When an O atom (bonded to 2 In and 1 Ga; 2.96 Å from the defect) at an O vacancy (charge 0; the missing O was bonded to 3 In and 1 Zn; nearest metals In at 2.0 Å, In at 2.1 Å, Zn at 2.5 Å, In at 2.7 Å and Zn at 2.9 Å) in non-crystalline In–Ga–Zn oxide with [In]:[Ga]:[Zn] = 3:1:1 is calculated with r2SCAN meta-GGA (remark: such values missed their lab check; a learned potential made the glass; it may ionize in a larger cell; the sign means little, as η is near 1), the C_Q(¹⁷O) is -3.76 MHz and the asymmetry ηQ of the quadrupole coupling tensor is 0.99. We ran PBEsol on r²SCAN geometries on Ga on Mo's site in MoC (space group P-6m2) (rich limits set by the pure elements or spontaneous vacancies, ignoring other compounds) (remark: not checked against measurements) and found that its Ga impurity formation energy in the Mo-rich limit, referenced to bulk Ga is 4.21 eV and its Ga impurity formation energy in the C-rich limit, referenced to bulk Ga is 3.76 eV. When an ordered monolayer of the alkyne C10H18 (R-C≡CH → RCC* + ½ H2, R = octyl) on unfunctionalized NiAl(110) is calculated with optB88-vdW on rev-vdW-DF2 geometries (remark: this kind of calculation missed its lab check), the grafting density that minimizes the energy per molecule (candidates 3.46 and 4.33) is 4.33 molecules/nm². When the reactant complex of the gas-phase abstraction Rh(Me-amd)(CO)2 + F → Rh(CH3NC(CH2)NCH3)(CO)2 + HF (doublet; Me-amd: N,N'-dimethylacetamidinate) is calculated with ωB97M-V//ωB97X-D3(BJ) (remark: not checked against measurements), the H_rel (298 K, separated reactants as zero) is -228.2 kJ mol⁻¹.